| Crystal | Symmetry | Functional | Result |
|---|---|---|---|
| lithium barium niobium oxide (LiBaNbO4) | I-4, No. 82 | HSE06 hybrid DFT | calculated bandgap 6.48 eV |
| HfSi2N4 | I-4, No. 82 | DFT (PBE) | calculated minimum direct band gap 3.03 eV |